| Crystal | Symmetry | Case | Functional | Remark | Result |
|---|---|---|---|---|---|
| H_i in a supercell of amorphous HfO2 between Ti3AlC(001) electrode slabs | - | electrode side of interface 1, 4.0 Å from the interface, 7.2×10¹³ /cm² | LAK | one site in one model | atoms-in-molecules (AIM) net charge on the hydrogen atom -0.95 e |
| InSb-I | - | H(i) | r²SCAN+rVV10 | - | Bader charge of the H atom in charge state +1 -0.38 e |
| paratellurite (TeO2) | - | H(i) | DFT (r2SCAN) | - | Bader charge of the H atom in charge state +1 0.59 e; Bader charge of the H atom in charge state -1 0.50 e |
| 1T-HfS2 | P-3m1 | interstitial H | r²SCAN+rVV10 | - | Bader charge of the H atom in charge state +1 0.13 e; Bader charge of the H atom in charge state -1 -0.48 e |
| H_Se substitutional impurity in unsupported 2D penta-PdSe2 | - | - | hybrid DFT (HSE06) | such sites, shapes and spins missed their lab check | QB(H) at q = 0 -0.07 e; total spin moment, charge state -1 0.0 Bohr magnetons; minimum H–Pd distance for defect charge -1 1.66 Å; QB(H) at q = -1 -0.11 e |
| a vacancy of Mo beside an adatom of H in free-standing monolayer 2H-MoTe2 | - | - | hybrid DFT (HSE06) | the same atoms are lower as another defect; such sites, shapes and spins missed their lab check | QB(H) at q = +1 -0.23 e; minimum H–Te distance for defect charge 0 1.69 Å; H height above the top atomic layer in charge state 0 1.29 Å; QB(H) at q = 0 -0.24 e; minimum H–Te distance for defect charge -1 1.69 Å; H height above the top atomic layer in charge state -1 1.30 Å |
| zinc-blende GaSb | - | H(Sb) | r²SCAN+rVV10 | - | Bader charge of the H atom in charge state +2 -0.38 e; Bader charge of the H atom in charge state 0 -0.35 e; Bader charge of the H atom in charge state -2 -0.44 e |
| h-BN | P63/mmc | H(i) | r²SCAN+rVV10 | - | Bader charge of the H atom in charge state +1 0.43 e; Bader charge of the H atom in charge state -1 -0.67 e |